DFT results

Compound	Case	Functional	Remark	Log10 of the backward rate constant in s⁻¹ (300 °C, per site at unit coverages)
reaction Ru(CH2CHCHCH2)(PhEt)* → Ru(cyclo[C(CHCH3)CHCHCHCHCH])(CH2CHCHCH2)* + H* on Ru(0001)	PhEt: ethylbenzene	harmonic transition-state theory on RPBE//rev-vdW-DF2	an adsorbate's ring lies on the surface, and has nearly left its metal; the barrier may be far too high, as the path may not begin at the reactant's lowest pose	2.2
reaction Mo(C6H6)* + O* → Mo* + cyclo[CH(O)CHCHCHCHCH]* on Mo(321)	-	harmonic transition-state theory on RPBE//rev-vdW-DF2	the barrier may be far too high, as the path may not begin at the reactant's lowest pose; the path's real top is probably higher; only an estimate, as no saddle converged	5.2